Simulation summary

| Formula | Symmetry | measured | Method | Theoretical direct band gap [eV] |
|---|---|---|---|---|
| AlIn5P6 | P-4m2 | - | DFT (PBEsol) | 0.887 |
| α-B | - | B (amorphous): smallest direct gap = 1.38 eV (film, from spectral dependence of imaginary permittivity, optical constants) | r²SCAN0 | 3.203 |